First-principles data

crystal, space group, case, theory, result
Sc2InGaO6, "R3, No. 146", -2% biaxial strain parallel to (11-20), DFT (PBEsol), mean electron mass 0.46 electron masses
TaNb3As2P2, "Cm, No. 8", uniaxially strained by -2.4% along [010], DFT (PBE), lowest optical phonon at the zone centre (negative if imaginary) 125.3 cm⁻¹
LiFeMn2O6, "R3, No. 146", -, DFT (PBEsol), hole mass (harmonic mean over directions) 2.284 m_e; largest spin moment on one atom 3.367 μB
Co2PtPd2Ni3, Pmm2, -, PET-OMat-S (machine-learned potential), bulk modulus 172 GPa